beta-silicon nitride in P6₃/m, substitutional Os on the Si site, spin-1/2 center with charge -1, near-Cs symmetry by HSE06 -> combined contribution of all nitrogen atoms to the net spin magnetisation 0.28 electrons, combined contribution of all osmium atoms to the net spin magnetisation 0.66 electrons, combined contribution of all silicon atoms to the net spin magnetisation 0.07 electrons